Simulation summary

Crystal & System & Functional & Remark & Result \\
\hline
SiF* → F* + Si* on Si-terminated tetragonal MoSi$_{2}$(112) & - & harmonic transition-state theory on optB88-vdW//rev-vdW-DF2 & the same calculation in rev-vdW-DF2 missed its lab check on barriers; the surface itself rearranges & log10 of the forward rate constant in s⁻¹ (200 °C) 6.4; log10 of the forward rate constant in s⁻¹ (300 °C) 7.5; log10 of the forward rate constant in s⁻¹ (400 °C) 8.3; log10 of the backward rate constant in s⁻¹ (300 °C, per site at unit coverages) 1.7 \\
the reaction NH3* + O* → NH2* + OH* on Ir(111) & - & harmonic transition-state theory on optB88-vdW//rev-vdW-DF2 & the same calculation in rev-vdW-DF2 missed its lab check on barriers & log10 of the forward rate constant in s⁻¹ (200 °C, per site at unit coverages) 3.0; log10 of the forward rate constant in s⁻¹ (300 °C, per site at unit coverages) 4.6; log10 of the forward rate constant in s⁻¹ (400 °C, per site at unit coverages) 5.8; log10 of the backward rate constant in s⁻¹ (300 °C, per site at unit coverages) 10.4 \\
the reaction SiHCl3* → SiHCl2* + Cl* on Mo(111) & - & harmonic transition-state theory on optB88-vdW//rev-vdW-DF2 & the same calculation in rev-vdW-DF2 missed its lab check on barriers; it probably has a faster way to split; the saddle is mainly another motion than the bond's breaking & log10 of the forward rate constant in s⁻¹ (200 °C) 10.3; log10 of the forward rate constant in s⁻¹ (300 °C) 10.7; log10 of the forward rate constant in s⁻¹ (400 °C) 10.9; log10 of the backward rate constant in s⁻¹ (300 °C, per site at unit coverages) -13.8; log10 of the reaction probability per collision from the gas (300 °C) 0.0 \\
scission of surface-bound CCHC into surface-bound CHC and a carbon adatom on Ru(10$\bar{1}$5) & - & harmonic transition-state theory on rev-vdW-DF2 & this method missed its lab check on barriers & log10 of the forward rate constant in s⁻¹ (200 °C) 5.6; log10 of the forward rate constant in s⁻¹ (300 °C) 7.0; log10 of the forward rate constant in s⁻¹ (400 °C) 7.9; log10 of the backward rate constant in s⁻¹ (300 °C, per site at unit coverages) -0.6 \\
reaction RhCp(CO)2* + O* → Rh(cyclo[CCHCHCHCH])(CO)2* + OH* on Rh(111) precovered with 10.2 O per nm² & slab cell with a surface area of 1.57 nm² & harmonic transition-state theory on RPBE//rev-vdW-DF2 & may be too fast, as any rise to the separated fragments isn't counted & log10 of the forward rate constant in s⁻¹ (200 °C, per site at unit coverages) -8.9; log10 of the forward rate constant in s⁻¹ (300 °C, per site at unit coverages) -5.1; log10 of the forward rate constant in s⁻¹ (400 °C, per site at unit coverages) -2.4 \\
the reaction CH3C(C)N* → CH3CC* + N* on Al/Ni-terminated NiAl(110) & - & harmonic transition-state theory on r2SCAN+rVV10//rev-vdW-DF2 & the same calculation in rev-vdW-DF2 missed its lab check on barriers & log10 of the forward rate constant in s⁻¹ (200 °C) 0.6; log10 of the forward rate constant in s⁻¹ (300 °C) 2.9; log10 of the forward rate constant in s⁻¹ (400 °C) 4.6; log10 of the backward rate constant in s⁻¹ (300 °C, per site at unit coverages) 1.1 \\
reaction Ni(iPr-dad)2* → Ni(CH3CH(CH3)NCHCHNC(CH3)CH3)(iPr-dad)* + H* on Ni/Si-terminated NiSi(111) & iPr-dad: 1,4-diisopropyl-1,4-diazabutadiene & harmonic transition-state theory on RPBE//rev-vdW-DF2 & the reactant is unbound in this method, so this means little & log10 of the forward rate constant in s⁻¹ (200 °C) 13.0; log10 of the forward rate constant in s⁻¹ (300 °C) 13.1; log10 of the forward rate constant in s⁻¹ (400 °C) 13.1 \\
reaction CHCHC* → CHC* + CH* on Si/Ti-terminated C54-TiSi2(131) (axes a < b < c) & - & harmonic transition-state theory on rev-vdW-DF2 & this method missed its lab check on barriers & log10 of the forward rate constant in s⁻¹ (200 °C) 1.4; log10 of the forward rate constant in s⁻¹ (300 °C) 3.5; log10 of the forward rate constant in s⁻¹ (400 °C) 4.9; log10 of the backward rate constant in s⁻¹ (300 °C, per site at unit coverages) 4.0 \\
Co(CO)$_{3}$(ads) → Co(CO)$_{2}$(ads) + CO(ads) on mixed-terminated (Co/Si) CoSi$_{2}$(110) & - & harmonic transition-state theory on rev-vdW-DF2 & this method missed its lab check on barriers & log10 of the forward rate constant in s⁻¹ (200 °C) 9.8; log10 of the forward rate constant in s⁻¹ (300 °C) 10.4; log10 of the forward rate constant in s⁻¹ (400 °C) 10.8; log10 of the backward rate constant in s⁻¹ (300 °C, per site at unit coverages) 7.3 \\
elementary step SiHCH2CHCH2* → SiCH2CHCH2* + H* on the Si-terminated (011) surface of IrSi (axes b < a < c) & - & harmonic transition-state theory on optB88-vdW//rev-vdW-DF2 & the same calculation in rev-vdW-DF2 missed its lab check on barriers & log10 of the forward rate constant in s⁻¹ (200 °C) 9.2; log10 of the forward rate constant in s⁻¹ (300 °C) 9.9; log10 of the forward rate constant in s⁻¹ (400 °C) 10.4; log10 of the backward rate constant in s⁻¹ (300 °C, per site at unit coverages) 8.8 \\
the reaction HCN* → CN* + H* on Mo/N-terminated β-Mo2N(001) & - & harmonic transition-state theory on optB88-vdW//rev-vdW-DF2 & the same calculation in rev-vdW-DF2 missed its lab check on barriers & log10 of the forward rate constant in s⁻¹ (200 °C) 10.4; log10 of the forward rate constant in s⁻¹ (300 °C) 10.9; log10 of the forward rate constant in s⁻¹ (400 °C) 11.2; log10 of the backward rate constant in s⁻¹ (300 °C, per site at unit coverages) 8.3; log10 of the reaction probability per collision from the gas (300 °C) 0.0 \\
dissociation of adsorbed OH into adsorbed H and O on the Ni-terminated δ-Ni$_{2}$Si(100) surface (lattice parameters b < a < c) & - & harmonic transition-state theory on r2SCAN+rVV10//rev-vdW-DF2 & the same calculation in rev-vdW-DF2 missed its lab check on barriers & log10 of the forward rate constant in s⁻¹ (200 °C) 1.4; log10 of the forward rate constant in s⁻¹ (300 °C) 3.4; log10 of the forward rate constant in s⁻¹ (400 °C) 4.9; log10 of the backward rate constant in s⁻¹ (300 °C, per site at unit coverages) 3.3 \\